Simulation summary

At the PBEsol level, L12 Ru₃Nb (space group Pm3̄m) (-0.8% biaxial strain in the (111) plane) shows a N(E) within ~0.2 eV of E_F of 1.050 states/eV per atom, an average Fermi velocity of 5.042 10⁵ m/s, an E_strain of 3.598 meV per atom and an avg. in-plane stress (+ = tension) of -5.167 GPa.

According to LDA, Ga₃Ru₂Sr (space group P6/mmm) has a N(E) within ~0.2 eV of E_F of 0.799 states/eV per atom.

At the HSE06 level, SnPb (space group R3̄m) (-2% uniaxial strain along [1-100]) shows a N(E) within ~0.2 eV of E_F of 0.134 states/eV per atom, an E_strain of 1.824 meV per atom and a uniaxial stress (+ tensile, − compressive) of -0.829 GPa.

According to r2SCAN+D3(BJ), La3CAs (space group Pm-3m) (on the lattice of La3CSb) has a N(E) within ~0.2 eV of E_F of 0.725 states/eV per atom.

According to r²SCAN, Pd₄W (space group I4/m) has a N(E) within ~0.2 eV of E_F of 0.701 states/eV per atom.

At the HSE06 level, Ru2PtAl3 (space group P4/mmm) shows a N(E) within ~0.2 eV of E_F of 0.243 states/eV per atom.

According to TPSS, IrMo₂Ti (space group F4̄3m) (on the lattice of TiMo2Al) has a N(E) within ~0.2 eV of E_F of 0.836 states/eV per atom and an average Fermi velocity of 3.233 10⁵ m/s.

At the r²SCAN level, Zr2AgAuZn2 (space group P-6m2) (at 7.5 GPa) shows a N(E) within ~0.2 eV of E_F of 0.494 states/eV per atom.